First-principles data

Formula  System  Functional  Remark  Result
polar o-phase (Pca21) ZrO2 (100) film with 6 layers of metal ions and vacuum on both sides  polar axis c, 1×2 cell, bare, doped with 1 Sr for Zr and 1 O vacancy per 51 Å² cell, dopants in the middle layers  r2SCAN on r2SCAN+rVV10 geometries  not checked against measurements; the doped film is only metastable  ΔE_sol (host + rock-salt SrO → doped host + monoclinic ZrO2) 1.282 eV per Sr; unsigned change in vacuum-level step relative to the undoped film 0.50 eV
freestanding (-111)-oriented monoclinic Hf0.5Zr0.5O2 (P21/c) thin film with a thickness of 6 cation layers  Hf and Zr in alternate planes, bare, doped with 1 Sr for Hf and 1 O vacancy per 44 Å² cell, dopants in the middle layers  PBEsol on r2SCAN+rVV10 geometries  not checked against measurements  ΔE_sol (host + rock-salt SrO → doped host + monoclinic HfO2) 1.527 eV per Sr; unsigned change in vacuum-level step relative to the undoped film 0.08 eV